Simulation summary

Formula, Case, Theory, Remark, Result
"methylated amorphous SiO2 (a model of SiOCH), with 2.8 Si-CH3 and 1.4 OH per nm²", "inhibitor layer of chlorotrimethylsilane (bound by SiMe3Cl + H* → SiC3H9* + HCl), 1.45 nm² cell", HSE06-D3(BJ)//r2SCAN+rVV10, r2SCAN+rVV10 missed its lab check on layers' densities and losses; another form might fill its gaps; one patch of a glass that a learned potential made; the slab may have a lower form; this layer may not form, "ΔE per molecule added, θ = 0 → 0.7 nm⁻² -0.38 eV; ΔE per molecule added, θ = 0.7 → 1.4 nm⁻² 0.92 eV"
bare α-Al2O3(0001), "ordered monolayer of the alcohol C4H10O (R-OH → RO* + H*, R = butyl, H* on a surface anion)", rev-vdW-DF2, "not checked against measurements; a small difference, which magnifies errors; at one density or more, protons moved, so the layer isn't quite the equation's product; at one density or more, a surface atom has sunk, which raises the work function, and another form may be as low", reaction energy per additional molecule as coverage goes from 2.56 to 3.41 nm⁻² (negative if favourable) -1.9 eV; reaction energy per additional molecule as coverage goes from 3.41 to 5.11 nm⁻² (negative if favourable) -1.6 eV
bare (110)-oriented tungsten surface, "ordered monolayer of the carboxylic acid C11H5F17O2 (R-COOH → RCOO* + ½ H2, R = 1H,1H,2H,2H-perfluorodecyl)", optB88-vdW on rev-vdW-DF2 geometries, "not checked against measurements; a small difference, which magnifies errors", reaction energy per additional molecule as coverage goes from 2.36 to 2.83 nm⁻² (negative if favourable) -3.3 eV
amorphous HfO2 with 6.7 OH/nm², "inhibitor layer of HCOOH (bound by HCOOH + OH* → CHO2* + H2O), 1.19 nm² cell", ωB97M-V//r2SCAN+rVV10, r2SCAN+rVV10 missed its lab check on layers' densities and losses; one patch of a glass that a learned potential made, "ΔE per molecule added, θ = 5 → 5.9 nm⁻² -0.08 eV; ΔE per molecule added, θ = 5.9 → 6.7 nm⁻² 0.13 eV"
bare (110)-oriented molybdenum surface, "ordered monolayer of the phosphonic acid C8H19O3P (R-PO(OH)2 → RPO3H* + ½ H2, R = octyl)", BEEF-vdW on rev-vdW-DF2 geometries, "not checked against measurements; a small difference, which magnifies errors", reaction energy per additional molecule as coverage goes from 3.58 to 4.09 nm⁻² (negative if favourable) -2.1 eV; reaction energy per additional molecule as coverage goes from 4.09 to 4.77 nm⁻² (negative if favourable) -3.1 eV
bare Ru(0001), "inhibitor layer of 1-hexyne (bound by BuCCH → C6H9* + ½ H2), 1.57 nm² cell", RPBE//r2SCAN+rVV10, r2SCAN+rVV10 missed its lab check on layers' densities and losses, "ΔE per molecule added, θ = 4.4 → 5.1 nm⁻² 0.24 eV; ΔE per molecule added, θ = 5.1 → 5.7 nm⁻² 0.29 eV; ΔE per molecule added, θ = 5.7 → 6.3 nm⁻² 1.18 eV; ΔE per molecule added, θ = 6.3 → 7 nm⁻² 5.13 eV"
"Cu (111), bare", "inhibitor layer of 1,3-dimethylimidazol-2-ylidene (bound by IMe → C5H7N2* + ½ H2), 1.48 nm² cell", rev-vdW-DF2//r2SCAN+rVV10, r2SCAN+rVV10 missed its lab check on layers' densities and losses, "ΔE per molecule added, θ = 0 → 0.7 nm⁻² -0.97 eV; ΔE per molecule added, θ = 0.7 → 1.3 nm⁻² -0.89 eV; ΔE per molecule added, θ = 1.3 → 2 nm⁻² -0.80 eV; ΔE per molecule added, θ = 2 → 2.7 nm⁻² -0.70 eV; ΔE per molecule added, θ = 2.7 → 3.4 nm⁻² -0.24 eV; ΔE per molecule added, θ = 3.4 → 4 nm⁻² 0.03 eV"
clean TiN(100) surface, "inhibitor layer of acetylacetone (enol) (bound by Hacac → C5H7O2* + ½ H2), 1.78 nm² cell", r2SCAN+rVV10, this method missed its lab check on layers' densities and losses; its electronic state is in doubt, "ΔE per molecule added, θ = 0 → 0.6 nm⁻² -2.22 eV; ΔE per molecule added, θ = 0.6 → 1.1 nm⁻² -2.36 eV; ΔE per molecule added, θ = 1.1 → 1.7 nm⁻² -2.40 eV; ΔE per molecule added, θ = 1.7 → 2.2 nm⁻² -2.42 eV; ΔE per molecule added, θ = 2.2 → 2.8 nm⁻² -2.40 eV; ΔE per molecule added, θ = 2.8 → 3.4 nm⁻² -1.95 eV"